DFT results

When Ta3Sn on H-terminated diamond(110) is calculated with r²SCAN, the specific interface energy γi is 0.58 J/m².
When GeO₂(110) (P4₂/mnm)/RbAu(110) (Pm-3m) is calculated with r²SCAN+rVV10, the work of separation (WoS) is 0.59 J/m², the smallest cross-interface atomic separation is 2.75 Å and the interface dipole Δ is 2.53 eV.
We ran r²SCAN with HSE06 band edges on Sr₃Ti in contact with ZrO₂ (remark: a learned potential made the glass; doubtful) and found that its barrier height ΦBp is 4.355 eV.
When a ZrBi/Ge(111) Schottky contact is calculated with r²SCAN, the specific interface energy γi is 0.25 J/m².